Simulation summary

Formula, Symmetry, Case, Functional, Remark, Result
H3PO4/H3O⁺ pathway for Si–N cleavage of the SiO_xN_y model cluster Si(OSiH3)(NH2)2-NHSiH3 in water, -, associative route in 1 M pre-associated etchant with 3 extra explicit solvent waters, LC-ωPBE-D3(BJ)/SMD//B3LYP-D4, "this method missed its lab check; the change with temperature is unreliable; probably overstates the barrier, as another protonated group would leave first; ωB97M-V's Si-N barriers are far below those from measured etch rates", "log10 of the Eyring rate per bond in s⁻¹ (80 °C, 1 mol/L of preassociated etchant) 6.7; log10 of the Eyring rate per bond in s⁻¹ (160 °C, 1 mol/L of preassociated etchant) 8.0"
ordered Hf0.5Zr0.5O2, Pc, "Si at the Hf position complexed with a vacancy on the O sublattice, on the O sublattice with 2 Hf and 1 Zr neighbours, average bond length 2.11 Å, total magnetization 0 μB for q = 0 and 1 μB for q = -1, in a metastable structure at q = -1", DD-r²SCAN, it has rearranged away from the named sites, transition level above valence band (0/-1) 5.47 eV; transition level below conduction band (0/-1) 0.86 eV
reaction Ir(cod)(Cp)* → Ir(Cp)* + cod* on Ir(111) precovered with 5.6 CO per nm², -, "1.61 nm² cell, cod: 1,5-cyclooctadiene", RPBE//rev-vdW-DF2, "the barrier may be too high, as the path starts above the reactants' lowest state; DFT didn't follow the whole path; the clean surface's value is doubtful", "energy of the transition state less that on the clean surface, both relative to the gas 1.29 eV"
amorphous Al2O3 on the (-201) surface of β-Ga2O3, -, O atom (bonded to 1 H at 1.00 Å and 2 Al at 1.76 to 1.80 Å; bonded to the added H; 1.2 Å into the amorphous Al2O3 from the interface) at an O vacancy with added H (charge +3; 1.6 Å into the amorphous Al2O3 from the interface) in a stack, PBEsol ΔSCF on HSE06 geometries, atoms' shifts narrowly missed their lab check; one small model of the interface; the glass has partly ordered; includes a wider rearrangement of the stack; atoms move off their sites; the passivant doesn't stay bonded at the defect; includes this model's interface dipole, core-level O 1s binding-energy shift (relative to the mean line inside the β-Ga2O3 without the defect) 2.47 eV; initial-state part of the O 1s shift (relative to the mean line inside the β-Ga2O3 without the defect) 1.06 eV; final-state (screening) part of the O 1s shift (relative to the mean line inside the β-Ga2O3 without the defect) 1.41 eV
grain-boundary diffusion of Bi along the Σ11 (113)[1-10] symmetric tilt boundary of fcc Rh, -, -, RPBE, the same calculation in r2SCAN missed its lab check, "activation energy including any defect formation (along [1-10]) 2.12 eV; activation energy including any defect formation (along [33-2]) 2.73 eV; activation energy in the easiest direction minus the bulk's -0.81 eV; activation energy in the easiest direction minus the bulk's, plus the segregation energy -1.30 eV"
sinoite (N2OSi2), -, "N on the O site complexed with N on the O site, charge +2, atom: O with 2 Si at 1.63 Å, 3.3 Å from the defect", r²SCAN ΔSCF, such values missed their lab check, core-level O 1s binding-energy shift (relative to the perfect crystal) 1.14 eV; initial-state part of the O 1s shift (relative to the perfect crystal) 1.20 eV; final-state (screening) part of the O 1s shift (relative to the perfect crystal) -0.06 eV
wurtzite GaN, P63mc, "Li on Ga's site next to O on N's site, charge +1, spin 1, about C1 symmetry, nucleus: N with 3 Ga at 1.95 Å and 1 Li at 2.31 Å, with the most spin, mean of 2 alike", DD-PBE0 on HSE06 geometries, -, isotropic ¹⁴N hyperfine coupling a 11.2 MHz; axial ¹⁴N hyperfine coupling b (A∥ = a + 2b) 16.4 MHz; quadrupole coupling eQVzz/h of ¹⁴N 3.94 MHz; net spin on the atom (in its Voronoi cell) 0.707 electrons
CN4Si2, Aea2, interstitial K atom, r2SCAN meta-GGA, this charge state isn't settled, Bader charge of the K atom (defect charge -1) 0.84 e; Bader charge of the K atom (defect charge -3) 0.82 e
theta-Al2O3, C2/m, "Si on Al's site next to Si on Al's site, charge -1, spin 1/2, on the Al site with 4 O at a mean 1.77 Å and the Al site with 6 O at a mean 1.93 Å, about Cs symmetry, nucleus: Si with 3 O at 1.67 to 1.70 Å and 1 Si at 2.23 Å, part of the defect and with the most spin", r²SCAN on HSE06 geometries, this charge is never the stable one; the isotropic part lacks core polarization, isotropic ²⁹Si hyperfine coupling a -86.9 MHz; axial ²⁹Si hyperfine coupling b (A∥ = a + 2b) -18.3 MHz
NbC, Fm-3m, "Pd migration by the vacancy mechanism, on C's site, paired with a vacancy of C", PBEsol on r²SCAN geometries, not checked against measurements; the ideal crystal is unstable in this method; activation energies built on it missed their lab check, migration barrier (in all three dimensions) 3.00 eV; top of the highest hop in which the guest moves (above the lowest guest-vacancy pair) 2.56 eV
Cu3Sn, Pmmn, "D0a, axes ordered b < c < a, [100] tension with all other stress components relaxed to zero", RPBE, not checked against measurements, engineering tensile strain at the peak stress 10 %
"(100)-oriented Si0.5Ge0.5 with every surface dimer passivated as Si–OH and Ge–H, on alternate sides of the dimer row", -, "etch step (*GeH)(*Si)2Si(OH) + H2O(g) + H2O(g) → (*Si)2Si(OH)2 + *GeH2 + H2O(g) (H2O breaking the Si-Ge dimer bond, with a second H2O as the proton's relay), reactant geometry at Si: r(Si–O) = 1.66, r(Si–Si) = 2.35 and 2.36, r(Si–Ge) = 2.47 Å, scissile bond 2.47 Å, A_cell = 1.22 nm²", HSE06-D3(BJ)//r²SCAN+rVV10 with a ωB97M-V cluster correction, r2SCAN+rVV10 missed its lab check on barriers; one random arrangement of the alloy, activation barrier (from the adsorbed state) 1.18 eV; transition-state energy (relative to the separated reactants) -0.06 eV; reverse barrier (from the adsorbed products) 1.36 eV